Computed values

Pt3MnLa2As4 (P-4m2), FM state
functional: DFT-r2SCAN
theoretical energy gap: 0.00 eV

ordered IrI2.5Br0.5 (Cm)
functional: DFT-HSE06
theoretical energy gap: 2.26 eV

BaBiN3 (Pm-3m)
functional: DFT-PBEsol
theoretical energy gap: 0.00 eV

ScAg3As2O8 (C2/m), +1.6% biaxial strain in the (100) plane
functional: v2-sregTM
theoretical energy gap: 1.17 eV

AlCuSiTe4 (I-4)
functional: M06-HF
theoretical energy gap: 6.20 eV

PbFCl-type lanthanum fluorosulfide
functional: evGW0@r²SCAN
theoretical energy gap: 3.18 eV
lab value: optical gap 3.0 eV (tetragonal, PbFCl type, diffuse reflectance)

SnMg2Cs4Si (Amm2)
functional: GW (G0W0 from r²SCAN)
theoretical energy gap: 0.96 eV

GaRe2C (P63/mmc)
functional: DFT-HSE06
theoretical energy gap: 0.00 eV